Formula, System, Method, Remark, Result
vacuum-separated HfO₂ (001) slab containing 6 cation planes and constructed from the non-centrosymmetric orthorhombic structure (space group Pca2_1), "polar axis c, 1×2 cell, with 1 × (OH⁻ added on the positive face and H⁺ added on the negative face) per 52 Å² cell", r2SCAN+rVV10, not checked against measurements, mean cation Bader charge in cation layer 1 (counted from the polarization's positive face) 2.60 e; mean cation Bader charge in cation layer 2 (counted from the polarization's positive face) 2.65 e; mean cation Bader charge in cation layer 3 (counted from the polarization's positive face) 2.65 e; mean cation Bader charge in cation layer 4 (counted from the polarization's positive face) 2.66 e; mean cation Bader charge in cation layer 5 (counted from the polarization's positive face) 2.66 e; mean cation Bader charge in cation layer 6 (counted from the polarization's positive face) 2.58 e
*MoO(OH)Cl₂ + *H → *MoOCl₂ + *H₂O on Mo(321), -, r2SCAN+rVV10//rev-vdW-DF2, "the same calculation in rev-vdW-DF2 missed its lab check; only an estimate, as no saddle converged; further bonds break past the saddle", activation barrier from the separately adsorbed reactants 1.99 eV
amorphous In-Zn oxide (In:Zn = 5:1), "In atom (neighbours O at 2.15, 2.18, 2.19, 2.23, 2.29 and 2.45 Å; nearest metal Zn at 3.09 Å; 4.93 Å from the defect) at an O vacancy (charge +1; the missing O was bonded to 3 In; nearest metals In at 1.8 Å, In at 2.0 Å, In at 2.2 Å, In at 3.6 Å and In at 3.6 Å)", LAK on r2SCAN geometries, not checked against measurements; a learned potential made the glass; the isotropic part lacks core polarization; this form is never the stable one in HSE06, isotropic ¹¹⁵In hyperfine coupling 21.9 MHz; principal ¹¹⁵In hyperfine value (smallest in size) 20.2 MHz; principal ¹¹⁵In hyperfine value (middle in size) 20.4 MHz; principal ¹¹⁵In hyperfine value (largest in size) 25.1 MHz
gas-phase dissociative electron attachment e⁻ + ZnMe2(NMe3) → ZnMe(NMe3)⁻ (as loosely held pieces) + CH3, -, ωB97M-V//ωB97X-D3(BJ), not checked against measurements, thermochemical threshold energy at 0 K 2.62 eV